Simulation summary

Crystal, System, Method, Remark, Net p spin on the atom (in its PAW sphere) [electrons]
α-alumina, "carbon interstitial, charge +1, spin 1/2, about C1 symmetry, nucleus: O with 1 C at 1.45 Å and 3 Al at 1.94 to 2.08 Å, 1.45 Å from the atom with the most spin", HSE06, this charge is never the stable one, 0.023